Simulation summary

monolayer arsenene on Cd(10-10) by r2SCAN+rVV10 -> change of vacuum level on adding the sheet 0.064 eV
monolayer phosphorene on Zn(10-10) by r2SCAN+rVV10 -> change of vacuum level on adding the sheet 0.072 eV
cadmium(10-10)–monolayer indium monoselenide interface by r2SCAN+rVV10 -> change of vacuum level on adding the sheet 0.101 eV